At the WC level, Ga$_{2}$BeO$_{4}$ (P2$_{1}$/m, no. 11) (+2.4% biaxial strain in the (001) plane) shows a volume of 11.7 Å³ per atom.

According to DFT-PBE, InCoNb$_{2}$S$_{2}$ (Pm, no. 6) (+1.5% biaxial strain in the (001) plane) has a volume of 16.9 Å³ per atom.

According to DFT-PBE, Ni$_{2}$Pt$_{2}$CoSi$_{4}$ (P3m1, no. 156) has a volume of 14.4 Å³ per atom.

According to PET-OMat-S (machine-learned potential), SnSiO$_{4}$ (Pmn2$_{1}$, no. 31) (-1% biaxial strain in the (001) plane) has a volume of 10.1 Å³ per atom.